Relaxed structures from a DFT study of Ir(cod)Cp adsorbed on Ir(111) precovered with 1.2 (Cp) per nm²

They can include metastable forms and reference structures, such as a clean host or a free molecule. Learned potentials proposed many of the starting structures, and made any amorphous part.

A slab (C23H27Ir151), relaxed in rev-vdW-DF2 with the first 100 atoms held:
201
Lattice="13.643 0 0 -6.8215 11.8152 0 0 0 32.5" pbc="T T F"
Ir 1.364 0.788 6
Ir 4.093 0.788 6
Ir 6.821 0.788 6
Ir 9.55 0.788 6
Ir 12.279 0.788 6
Ir 0 3.151 6
Ir 2.729 3.151 6
Ir 5.457 3.151 6
Ir 8.186 3.151 6
Ir 10.914 3.151 6
Ir -1.364 5.514 6
Ir 1.364 5.514 6
Ir 4.093 5.514 6
Ir 6.822 5.514 6
Ir 9.55 5.514 6
Ir -2.729 7.877 6
Ir 0 7.877 6
Ir 2.729 7.877 6
Ir 5.457 7.877 6
Ir 8.186 7.877 6
Ir -4.093 10.24 6
Ir -1.364 10.24 6
Ir 1.364 10.24 6
Ir 4.093 10.24 6
Ir 6.822 10.24 6
Ir 0 0 8.228
Ir 2.729 0 8.228
Ir 5.457 0 8.228
Ir 8.186 0 8.228
Ir 10.914 0 8.228
Ir -1.364 2.363 8.228
Ir 1.364 2.363 8.228
Ir 4.093 2.363 8.228
Ir 6.822 2.363 8.228
Ir 9.55 2.363 8.228
Ir -2.729 4.726 8.228
Ir 0 4.726 8.228
Ir 2.729 4.726 8.228
Ir 5.457 4.726 8.228
Ir 8.186 4.726 8.228
Ir -4.093 7.089 8.228
Ir -1.364 7.089 8.228
Ir 1.364 7.089 8.228
Ir 4.093 7.089 8.228
Ir 6.821 7.089 8.228
Ir -5.457 9.452 8.228
Ir -2.729 9.452 8.228
Ir 0 9.452 8.228
Ir 2.729 9.452 8.228
Ir 5.457 9.452 8.228
Ir 0 1.575 10.456
Ir 2.729 1.575 10.456
Ir 5.457 1.575 10.456
Ir 8.186 1.575 10.456
Ir 10.914 1.575 10.456
Ir -1.364 3.938 10.456
Ir 1.364 3.938 10.456
Ir 4.093 3.938 10.456
Ir 6.822 3.938 10.456
Ir 9.55 3.938 10.456
Ir -2.729 6.301 10.456
Ir 0 6.301 10.456
Ir 2.729 6.301 10.456
Ir 5.457 6.301 10.456
Ir 8.186 6.301 10.456
Ir -4.093 8.665 10.456
Ir -1.364 8.665 10.456
Ir 1.364 8.665 10.456
Ir 4.093 8.665 10.456
Ir 6.821 8.665 10.456
Ir -5.457 11.027 10.456
Ir -2.729 11.027 10.456
Ir 0 11.027 10.456
Ir 2.729 11.027 10.456
Ir 5.457 11.027 10.456
Ir 1.364 0.788 12.684
Ir 4.093 0.788 12.684
Ir 6.821 0.788 12.684
Ir 9.55 0.788 12.684
Ir 12.279 0.788 12.684
Ir 0 3.151 12.684
Ir 2.729 3.151 12.684
Ir 5.457 3.151 12.684
Ir 8.186 3.151 12.684
Ir 10.914 3.151 12.684
Ir -1.364 5.514 12.684
Ir 1.364 5.514 12.684
Ir 4.093 5.514 12.684
Ir 6.822 5.514 12.684
Ir 9.55 5.514 12.684
Ir -2.729 7.877 12.684
Ir 0 7.877 12.684
Ir 2.729 7.877 12.684
Ir 5.457 7.877 12.684
Ir 8.186 7.877 12.684
Ir -4.093 10.24 12.684
Ir -1.364 10.24 12.684
Ir 1.364 10.24 12.684
Ir 4.093 10.24 12.684
Ir 6.822 10.24 12.684
Ir 2.72 0.004 14.905
Ir 5.459 0.003 14.89
Ir -1.354 2.356 14.89
Ir 1.37 2.376 14.912
Ir 4.092 2.386 14.91
Ir 6.82 2.365 14.891
Ir 9.553 2.359 14.895
Ir -2.724 4.722 14.891
Ir 0.018 4.713 14.921
Ir 2.731 4.724 14.92
Ir 5.442 4.72 14.921
Ir 8.183 4.728 14.896
Ir -4.093 7.091 14.891
Ir -1.356 7.085 14.894
Ir 1.381 7.081 14.906
Ir 4.095 7.088 14.926
Ir 6.818 7.106 14.92
Ir 0.01 9.448 14.893
Ir 2.744 9.444 14.906
Ir 8.165 9.44 14.917
Ir -2.731 9.451 14.891
Ir 5.46 9.451 14.919
Ir 1.372 11.812 14.897
Ir 4.113 11.806 14.923
Ir 6.812 11.804 14.911
Ir 2.735 1.535 17.055
Ir -0.021 1.587 17.073
Ir 5.481 1.558 17.072
Ir 8.184 1.577 17.08
Ir 10.908 1.6 17.079
Ir -1.387 3.932 17.079
Ir 6.846 3.92 17.077
Ir 9.551 3.938 17.089
Ir -2.726 6.293 17.071
Ir -0.03 6.323 17.056
Ir 2.714 6.318 17.15
Ir 5.499 6.277 17.052
Ir 8.212 6.287 17.076
Ir -4.066 8.653 17.083
Ir -1.358 8.67 17.071
Ir 1.346 8.674 17.076
Ir 4.066 8.673 17.141
Ir -5.42 11.043 17.058
Ir -2.718 11.03 17.071
Ir -0.004 11.03 17.084
Ir 2.691 11.047 17.058
Ir 1.33 3.931 17.273
Ir 4.125 3.926 17.278
Ir 6.844 8.644 17.288
Ir 5.448 11.062 17.274
C 2.723 5.73 19.2
C 4.539 8.977 19.193
C 1.981 3.452 19.317
C 3.47 3.452 19.317
C 1.538 4.819 19.279
C 3.91 4.821 19.281
C 5.905 8.379 19.28
H -3.879 8.489 19.294
C 6.894 9.423 19.333
C 4.761 10.454 19.276
C 6.172 10.726 19.326
H -2.131 6.898 19.623
H 0.582 5.159 19.679
H 4.864 5.151 19.695
H 6.065 7.38 19.685
H 3.998 11.126 19.672
H 1.408 2.633 19.753
H 4.044 2.635 19.755
H 7.911 6.072 19.795
H 2.712 6.615 19.848
H 3.753 8.554 19.831
H 7.868 9.305 19.809
H -3.619 10.757 19.848
H 6.608 11.625 19.763
C -3.234 8.665 20.2
H 10.034 4.583 20.425
C -2.189 7.695 20.384
H -0.214 8.595 20.381
H -2.044 10.438 20.545
C -3.101 10.13 20.596
C 8.296 5.945 20.809
C 9.431 5.136 21.144
C -0.866 8.006 21.057
H -0.348 7.047 21.231
Ir -3.772 7.317 21.736
H -4.756 10.647 21.898
C 7.777 6.518 22.01
C -3.694 10.364 21.995
H 6.901 7.155 22.098
H -1.03 9.809 22.284
C -1.085 8.715 22.405
H -3.195 11.212 22.504
C 9.633 5.203 22.551
C -3.632 9.109 22.847
C -2.429 8.328 23.027
H 10.405 4.689 23.116
C 8.634 6.093 23.09
H -0.275 8.45 23.102
H -4.336 9.115 23.689
H -2.346 7.795 23.981
H 8.499 6.333 24.142
